First-principles data

Within r2SCAN, monoclinic Y₈CoCu₂ intermetallic [C2/m, no. 12] is found to have an elastic stiffness C46 of 3.9 GPa.
Sm2Si2O7 [P-1] was studied in HSE06 (remark: 4f levels left out), where its theoretical bandgap energy equals 6.89 eV.
cubic Y₃In₅O₁₂ (yttrium indium oxide) [Ia3̄d, no. 230] was studied in r2SCAN, where its d_NN(In–O) equals 2.03 Å and its d_NN(Y–O) equals 2.43 Å.
Within r2SCAN, monoclinic La₃Rh₄Ge₂ (lanthanum rhodium germanide) [C2/m, no. 12] is found to have a real relative permittivity (n² − k²) at 633 nm of 1.5 and an Im(ε) at 633 nm of 22.
tetragonal ScGeNbO₆ [P4₂nm, no. 102] was studied in r²SCAN shifted to the HSE06 gap, where its n(E ⊥ c) at 589 nm equals 2.15 and its refractive index n_c at 589 nm equals 2.26.
Na4Ni3Sb2O10 [C2/m] was studied in r²SCAN+U, where its Ni 3d electron count per atom (filled states) equals 8.2, its occupied Ni 3d band center relative to the valence band maximum equals -2.44 eV, its Sb 5s electron count per atom (filled states) equals 0.7, its occupied Sb 5s band center relative to the valence band maximum equals -8.14 eV, its Sb 5p electron count per atom (filled states) equals 1.1 and its occupied Sb 5p band center relative to the valence band maximum equals -4.99 eV.
Within r2SCAN, rhombohedral TlBa₇(BO₃)₆ [R3̄, no. 148] is found to have a d_NN(B–O) of 1.37 Å, a d_NN(Tl–O) of 2.28 Å and a d_NN(Ba–O) of 2.67 Å.
tetragonal Mg₇In intermetallic [I4/mmm, no. 139] was studied in r2SCAN, where its real relative permittivity (n² − k²) at 633 nm equals -31 and its Im(ε) at 633 nm equals 12.
The Mössbauer signal from 193Ir nuclei in tetragonal LaIrInGa₄ intermetallic [P4/mmm, no. 123] was studied in r2SCAN, where its Ir Mössbauer isomer shift with respect to iridium metal equals -0.20 mm/s.
Within r2SCAN, Fe14CoZn [Cmmm] is found to have an average Bader volume of Fe of 11.7 Å3, an average Bader volume of Co of 12.2 Å3 and an average Bader volume of Zn of 12.0 Å3.
Within r²SCAN shifted to the HSE06 gap, monoclinic Ba₂Sc₂(B₂O₅)(BO₃)₂ [C2/c, no. 15] is found to have a long-wavelength limit of the optical refractive index n_∞ of 1.76, a high-frequency relative permittivity of 3.09, a refractive index at 589 nm of 1.78, a Δn (long-wavelength limit) of 0.028, a double refraction for 589 nm light of 0.030 and a V_d of 55.
Within r²SCAN+U+rVV10, V6O5F19 [P1] is found to have a V 3d electron count per atom (filled states) of 2.7, an occupied V 3d band center relative to the valence band maximum of -4.56 eV, an O 2p electron count per atom (filled states) of 4.5, an occupied O 2p band center relative to the valence band maximum of -3.24 eV, a F 2p electron count per atom (filled states) of 5.4 and an occupied F 2p band center relative to the valence band maximum of -3.75 eV.
Within r²SCAN+rVV10, tetragonal Cs₂PtI₄Br₂ [I4/mmm, no. 139] is found to have a volume per atom of 38.2 Å3/atom.
rhombohedral Rb₂HgZrCl₆ (rubidium mercury zirconium chloride) [R3̄, no. 148] was studied in r²SCAN+rVV10, where its volume per atom equals 32.0 Å3/atom.
orthorhombic Ba₈In₃Ga₂ intermetallic [Cmmm, no. 65] was studied in r2SCAN, where its spontaneous magnetization equals 0.045 T and its spin polarization at the Fermi level equals -20 %.
rhombohedral La₆PtO₁₂ (lanthanum platinum oxide) [R3̄, no. 148] was studied in r2SCAN, where its shear modulus equals 51.1 GPa, its E-modulus equals 135 GPa, its Poisson's ratio σ equals 0.32, its ρ equals 6.63 g/cc, its bulk modulus equals 125 GPa and its universal anisotropic index equals 0.04.